- tetragonal Ca3BN3 (P4/mmm): DFT-HSE06 computed lowest direct bandgap 1.43 eV, density 2.80 g/cc, E_compound − E_competing phases -41 meV/atom
- orthorhombic RbLuF4 (Cmcm): DFT-HSE06 computed lowest direct bandgap 8.25 eV
- LiSb3O4Br2 (P1): DFT-HSE06 computed lowest direct bandgap 3.61 eV
- rhombohedral PbPtCl6 (R-3m): DFT-HSE06 computed lowest direct bandgap 2.70 eV
- tetragonal MgIn2SnP4 (I-4): DFT-HSE06 computed lowest direct bandgap 1.62 eV
- Ba4SnW2O12 (R-3m): DFT-PBEsol computed lowest direct bandgap 3.29 eV
- trigonal YAgS2 (P3_121), ISPIN = 1: DFT-r2SCAN computed lowest direct bandgap 2.55 eV
- orthorhombic NaGaSe2 (Fdd2): r2SCAN+rVV10 computed lowest direct bandgap 2.37 eV
- KCuThTe3 (Cmcm): DFT-HSE06 computed lowest direct bandgap 1.77 eV
- monoclinic CsNbO3 (C2/m): DFT-HSE06 computed lowest direct bandgap 4.41 eV
- monoclinic YCl3 (C2/m): DFT-HSE06 computed lowest direct bandgap 6.03 eV
- Na2PbO3 (C2/m): DFT-HSE06 computed lowest direct bandgap 2.67 eV